Computed values

According to DFT (r2SCAN), NP-LaPtSn has an incompressibility of 99 GPa. According to DFT (r2SCAN), orthorhombic TiPdSi [Pnma] has an incompressibility of 179 GPa.